Calculated properties

According to hybrid DFT (HSE06), a neutral chromium-on-nitrogen antisite in Cr3N in P312, No. 149 (nitrogen-rich, 24 atoms/cell) (remark: doubtful: it includes the strain energy of another functional's geometry) has an E_form of 4.17 eV.